metal-ferroelectric-metal stack of (001)-oriented P4mm BaTiO₃ and Pt(001) electrodes at zero bias, 17 cation planes thick, ending in TiO2, at -3% biaxial strain, fcc Pt strained to fit the film, abrupt single-domain model, planes counted from the interface that the polarization points away from by r2SCAN+rVV10 (remark: not checked against measurements) -> LDOS at EF (cation plane 13) 0.00097 per eV per cation, LDOS at EF (cation plane 14) 0.00016 per eV per cation, LDOS at EF (cation plane 15) 0.021 per eV per cation, LDOS at EF (cation plane 16) 0.017 per eV per cation, LDOS at EF (cation plane 17) 0.17 per eV per cation